First-principles data

[r²SCAN+rVV10] α-cristobalite SiO₂(101) surface with 4.9 single silanol groups per nm², band of the torsion of OH bonded to Hf (one mode per cell) at the reacting site after the step Hf-O-H* + SiMe3(NMe2) → Hf-O-SiMe3* + HNMe2 (earlier: HfCl4 binds at O-H and loses Cl as HCl, then H2O replaces the grafted group's Cl with OH, releasing HCl (three times)), slab model with a cell area of 1.6 nm² (remark: not checked against measurements; the product may have lower forms; less sure, as it couples to atoms that were held): IR band intensity per simulation cell (electric field along the surface normal) = 23 km/mol
[DD-r²SCAN] cubic indium sesquioxide, defect pair of a zinc atom occupying an indium lattice site and interstitial hydrogen, In site surrounded by 6 O atoms averaging 2.19 Å away, m_tot(q = +1) = 1 μB, m_tot(q = 0) = 0 μB, q = +1 not in its ground-state configuration (remark: such values missed their lab check): spectral width of the emission at T = 0 K (e⁻ capture, initial q = +1) = 0.53 eV
[PBEsol on r²SCAN+rVV10 geometries] perovskite-type SrTiO₃/CaTiO₃ superlattice with (001) interfaces, alternating 1 and 3 cation layers, stress-free, SG Pmc2₁ (No. 26), pseudocubic a ≤ b (remark: this method missed its lab check): optical dielectric constant ε_opt (E ∥ a) = 6.21, bb component of the electronic dielectric tensor = 6.21, electronic (ion-clamped) permittivity along c = 6.24
[PBEsol (partly with r²SCAN force constants) + T-matrix] 4H-silicon carbide, sulfur atom occupying a carbon lattice site, 4H structure, h site of the C sublattice, charge-neutral defect (remark: not checked against measurements; from a small supercell, whose images affect the defect strongly): frequency of the lowest phonon-scattering resonance, sharp or broad, determined from scattering phase shifts = 6.1 THz
[DFT-r2SCAN] C_O-H complex near the a-Al₂O₃/a-InGa₃Zn₂O₈ interface, 1.0 Å into the a-InGa₃Zn₂O₈ from interface 1 (remark: one site in one model; includes a wider rearrangement of the stack; an unsure charge correction; the passivant doesn't stay bonded at the defect; its depth differs with its charge; not checked against measurements): binding energy of H relative to interstitial H at 5.5 Å into the amorphous InGa₃Zn₂O₈, positive for bound, EF at the a-InGa₃Zn₂O₈ VBM = -0.03 eV, Eb(H) referenced to H interstitial 5.5 Å inside a-InGa₃Zn₂O₈, bound > 0, EF = midgap of a-InGa₃Zn₂O₈ = -0.03 eV, H binding energy relative to interstitial H 5.5 Å into a-InGa₃Zn₂O₈, positive if bound, EF at the CBM of a-InGa₃Zn₂O₈ = -0.03 eV
[rev-vdW-DF2] dissociation of adsorbed SiFI₂ into adsorbed SiI₂ and adsorbed F on the Si-terminated (021) surface of ZrSi₂ (c < a < b setting) (remark: not checked against measurements): reaction energy relative to isolated adsorbed species, without coadsorbate interactions = -0.29 eV
[DFT-r2SCAN] non-crystalline Ga-Zn oxide of metal composition Ga:Zn = 2:1, O atom (bonded to 3 Ga; 3.90 Å from the defect) at an O vacancy (charge +2; the missing O was bonded to 2 Ga and 1 Zn; nearest metals Zn at 2.6 Å, Zn at 3.0 Å, Ga at 3.1 Å, Ga at 3.2 Å and Ga at 3.6 Å) (remark: such values missed their lab check; a learned potential made the glass): ¹⁷O quadrupole coupling C_Q (eQV_zz/h) = 5.48 MHz, quadrupolar asymmetry = 0.54
[DFT-r2SCAN] β-gallia [C2/m, #12], bromine atom occupying an oxygen lattice site, charge state +1, at the O site coordinated by 3 Ga at 1.84–1.94 Å: q_Bader(Ga) for one atom 2.4 Å from the defect center (lower of 2 distinct values at this distance) = 1.84 e, Ga QTAIM charge (single atom, 2.4 Å from the defect centre, higher-valued of 2 site types there) = 1.93 e, net atomic charge from Bader analysis for one Ga atom 2.5 Å from the center of the defect = 1.93 e, avg. Bader charge (2 O sites, 2.8 Å from defect center) = -1.30 e, avg. Bader charge (2 O sites, 2.9 Å from defect center) = -1.31 e, avg. Bader charge (2 O sites, 3.0 Å from defect center) = -1.29 e
[r²SCAN+rVV10] Sr:Hf₀.₅Zr₀.₅O₂ in the antipolar Pbca phase, 6.25 cation% Sr, with compensating V_O on 3.12% of O sites, εxx = εyy = 0% referred to the polar phase's (001) plane, this phase's own lowest-energy orientation, one SQS realization, Hf₁₅Zr₁₅Sr₂O₆₂: O effective coordination number = 3.3, average bond length lav of O = 2.137 Å
[HISS] interstitial O near the HfO₂/Si(001) interface, 0.5 Å into the Si from interface 2, the lower (001) face of Si against HfO2, bonded to 2 Si at charge 0 (remark: one site in one model; shallow levels aren't counted): stable charge state throughout the Si band gap = 0.00 e
[DFT-HSE06] β-Si3N4 [P63/m], O on N's site next to a vacancy of N, on the N site with 3 Si neighbours at a mean 1.73 Å and the N site with 3 Si neighbours at a mean 1.74 Å, net spin 0 μB at charge +2 and 1 μB at charge +1, in a metastable form at charge +1 (remark: one charge is never the lowest (negative U); the pair isn't bound at some charges; such values missed their lab check): spectral width of the emission at T = 0 K (e⁻ capture, initial q = +2) = 0.55 eV, 0 K emission peak width (FWHM) for capture of a VBM hole by the +1 charge state = 0.55 eV
[DFT-r2SCAN] non-crystalline In-Zn oxide of metal composition In:Zn = 2:1, O atom (bonded to 4 In; 3.81 Å from the defect) at interstitial H (charge +1; as a hydroxyl; nearest metals Zn at 2.4 Å, Zn at 2.6 Å, In at 2.7 Å, In at 2.9 Å and In at 2.9 Å) (remark: not checked against measurements; a learned potential made the glass; without the cell's charged background, about 0.2 eV higher per unit of positive charge; with the core hole its sign may differ): O 1s BE shift (initial state only) vs. mean O BE of the defect-free film = 0.20 eV, initial-state ΔBE(O 1s) vs. the same atom without the defect = 0.05 eV
[DFT-r2SCAN] antipolar o-Hf₀.₅Zr₀.₅O₂ (Pbca) with 12.5% of cation sites occupied by La and 6.25% by W, cell and ions relaxed to zero stress, single Hf₁₃Zr₁₃La₄W₂O₆₄ SQS cell (remark: not checked against measurements): shortest pseudocubic lattice parameter = 5.115 Å, middle pseudocubic lattice parameter = 5.156 Å, longest pseudocubic lattice constant = 5.312 Å
[r²SCAN on r²SCAN+rVV10 geometries] vitreous HfSiO₄, reaction Hf-O + CH3OH → Hf-OCH3 + H-O of one molecule with one Hf-O bond, single representative site, r(Hf–O) = 2.19 Å, 7 O on the attacked Hf, 1 Si + 2 Hf on the leaving O, angles to the bond 87°/136° (remark: the same calculation in r2SCAN+rVV10 missed its lab check on reaction energies; a learned potential made the glass; other bonds change too; the search is unsure in glasses with a metal; the attacked bond doesn't fully break): energy of the product minus that of the free molecule plus the empty glass = 0.66 eV
[G0W0@ωB97X-D3(BJ)//ωB97X-D3(BJ)] gaseous Si(CH2tBu)(OMe)3, name: trimethoxy(neopentyl)silane: negative of the energy of occupied level 1 relative to vacuum, counted from the highest, degenerate levels grouped = 10.2 eV, negative of the energy of occupied level 2 relative to vacuum, counted from the highest, degenerate levels grouped = 10.8 eV, negative of the energy of occupied level 3 relative to vacuum, counted from the highest, degenerate levels grouped = 11.4 eV, negative of the energy of occupied level 4 relative to vacuum, counted from the highest, degenerate levels grouped = 11.5 eV, negative of the energy of occupied level 5 relative to vacuum, counted from the highest, degenerate levels grouped = 11.7 eV, negative of the energy of occupied level 6 relative to vacuum, counted from the highest, degenerate levels grouped = 12.1 eV
[PBEsol ΔSCF on r²SCAN+rVV10 geometries] fluorinated monoclinic HfO2(001), with 7.6 bridging F per nm², surface Hf atom (bonded to 4 O and 2 F, and to S of the adsorbate; 1.0 Å below the adsorbate-free surface's top heavy atom) beside intact adsorbed EtSH, coverage 0.95 per nm² (remark: its lab check passed, but had no case like this; one of several forms of this termination; the surface is metastable, as it has a lower form; its calibration, in a metal, may not carry over; less sure for a transition metal in a compound): Hf 4f7/2 binding energy (referenced to the vacuum level of the adsorbate-free surface, calibrated to one measured line) = 22.13 eV
[DFT-r2SCAN] amorphous In-Ga-Zn oxide (In:Ga:Zn = 1:3:6), Ga atom (bonded to 5 O; 3.55 Å from the defect) at interstitial H (charge -1; as H on metal; nearest metals Zn at 1.6 Å, Zn at 1.8 Å, Zn at 2.6 Å, Ga at 2.9 Å and Ga at 3.4 Å) (remark: not checked against measurements; a learned potential made the glass; usually not the lowest form at this charge; includes a lasting rearrangement of the glass; without the cell's charged background, about 0.2 eV higher per unit of positive charge; with the core hole its sign may differ): Ga 1s BE shift (initial state only) vs. mean Ga BE of the defect-free film = 0.14 eV, initial-state ΔBE(Ga 1s) vs. the same atom without the defect = 0.00 eV
[DFT-r2SCAN] wurtzite gallium(III) nitride, defect pair of a cadmium atom occupying a gallium lattice site and interstitial lithium, charge 0, atom: N with 3 Ga at 1.93 to 1.95 Å, 1 Li at 1.95 Å and 1 Cd at 2.25 Å, 1.9 Å from the defect: ground-state q_Bader(N) = -1.64 e, defect-induced change in the Bader charge on nitrogen = -0.03 e
[r²SCAN molecular dynamics] clean Al(111) surface after addition of 29.0 F/nm², recoil ejection of Al from the surface, kick along the outward normal to the Al atom, which has 6 Al-F and 3 Al-Al bonds to the surface and lies 0.98 Å below the highest atom, 0.83 nm² cell at 0 K, one trajectory after a recoil of 22.91 eV: upward displacement of the Al atom at 4.28 fs = 0.54 Å, upward displacement of the Al atom at 8.94 fs = 1.07 Å, upward displacement of the Al atom at 13.04 fs = 1.52 Å, upward displacement of the Al atom at 18.05 fs = 2.06 Å, upward displacement of the Al atom at 22.48 fs = 2.51 Å, upward displacement of the Al atom at 28.44 fs = 3.04 Å
[ωB97X-D3(BJ)] reaction of ReF₆ with Si₂Cl₆ to form Re(SiCl₃)F₅ and SiCl₃F in the gas phase: reacting Re-F bond length in reactant 1 = 1.82 Å, Mayer bond order of the reacting Re-F bond in the first reactant = 1.07, Re Hirshfeld charge (first reactant) = 0.92 e, length of the reacting Si–Si bond in the second reactant = 2.31 Å, Mayer bond order (MBO) of the second reactant's reacting Si–Si bond = 0.90, Hirshfeld stockholder charge on the Si atom where the second reactant reacts = 0.24 e
[PW6B95-D3(BJ)//ωB97X-D3(BJ)] gas-phase ligand exchange TiCpCl3 + AlH3 → TiHCl3 + AlH2Cp (remark: not checked against measurements; one step's saddle wasn't found in DFT): enthalpy of the singlet transition state for step 1 of 2 relative to the separated reactants at 298 K = 17.8 kJ mol⁻¹
[PBEsol on r²SCAN+rVV10 geometries] (0001)-cut slab of B4 (wurtzite, P63mc) ZnO with 7 cationic layers and vacuum on both sides, 2×2 surface cell, positive face with 2 OH⁻ added, negative face with 2 H⁺ added, 1 Mg replacing Zn per 36 Å² cell, located in the middle layers (remark: not checked against measurements; sensitive to the arrangement of H; its sign can depend on which middle layer the dopants took): change in vacuum-level discontinuity on dopant incorporation (surface with positive polarization charge minus surface with negative polarization charge) = 0.02 eV
[r²SCAN+rVV10] polar o-Hf₀.₅Zr₀.₅O₂ with 12.5% of the cations replaced by Sc and 3.12% of the O sites left vacant as compensation, εxx = εyy = -2% referred to the polar phase's (111) plane, this phase's own lowest-energy orientation, one SQS realization, Hf₁₄Zr₁₄Sc₄O₆₂ (remark: the best-oriented polar phase is strongly distorted): Bader charge of Sc (average) = 2.12 e, Bader charge of Hf (average) = 2.72 e, Bader charge of Zr (average) = 2.68 e, Bader charge of O (average) = -1.36 e
[PBEsol ΔSCF on r²SCAN geometries] cubic yttrium(III) oxide [Ia-3, #206], defect pair of a hafnium atom occupying an yttrium lattice site and the oxygen self-interstitial, charge +1, on the Y site with 6 O at 2.25 to 2.33 Å, atom: Y with 7 O at 2.24 to 2.51 Å, 2.5 Å from the defect (remark: such values missed their lab check, which had only other elements): Y 3d BE shift referenced to the same crystallographic site in the pristine host = 0.55 eV, Y 3d core-level binding energy shift relative to the average over Y sites in the perfect crystal = 0.53 eV